## Cu3MgBa2As4 (space group P-4m2), V_As^{×} center (site 3 of 3), 30 atoms per supercell, pure elements as reference
PBEsol results
defect formation enthalpy ΔH_f: 2.79 eV

## Sc2Zr6Si (space group Immm)
PBEsol results
volume: 21.1 Å³/atom

## ordered Cd0.4Zn0.6Se(11-20) surface (space group R3m), slab thickness = 4.1 Å
HSE06 results
calculated minimum direct energy gap: 3.091 eV

## Zn2In3 (space group P63/mmc), neutral In-on-Zn antisite, 30-atom cell, Zn-rich
PBEsol results
remark: doubtful
defect formation enthalpy ΔH_f: 0.07 eV

## WNb2Ge2 (space group P4/mbm)
PBEsol results
Debye temperature (elastic): 412.9 K

## Pd5CrP (space group P4/mmm), C_P center, sublattice concentration 1/4
PBEsol+SOC results
DOS within ~0.4 eV of E_F: 0.707 states/eV per atom
net magnetic moment of the simulation cell (spin only): 12.89 μ_B
maximum site-projected spin moment: 3.117 μ_B
magnitude of the largest atomic orbital magnetic moment: 0.023 μ_B

## AlCoTi(100) surface (space group I4mm), slab thickness = 4.2 Å
BEEF-vdW results
remark: doubtful: it includes the strain energy of another functional's geometry
surface formation energy: 2.37 J/m²

## ordered KHgAs0.5Sb0.5(11-20) surface (space group P3m1), slab thickness = 9.3 Å
vdW-DF3-opt2 results
remark: doubtful: it includes the strain energy of another functional's geometry
surface formation energy: 0.38 J/m²

## TiNb3CN3 (space group R3m), (11-20) surface, 4.6 Å film
PBEsol results
DOS within ~0.2 eV of E_F: 0.613 states/eV per atom

## Ni5Fe4(010) surface (space group Immm), slab thickness = 8.8 Å
r2SCAN results
remark: doubtful: a label or description may not fit the structure that was computed
net magnetization: 1.74 Bohr magnetons per atom

## SnAu2Lu2 (space group P42/mnm)
PBEsol results
stiffness matrix element C33: 154.6 GPa
stiffness matrix element C44: 56.73 GPa
ν_VRH: 0.300
longitudinal sound velocity v_l (polycrystalline): 3.475 km s⁻¹
shear sound speed (polycrystalline): 1.858 km s⁻¹
Debye temperature (elastic): 222.2 K

## Al2In5P4Sb3 (space group Cm), In_Al^{×} center (next to 4 P), 42-atom supercell
r2SCAN results
mean outward relaxation of the nearest neighbours around the defect: 0.147 angstrom
maximum host-atom displacement: 0.149 angstrom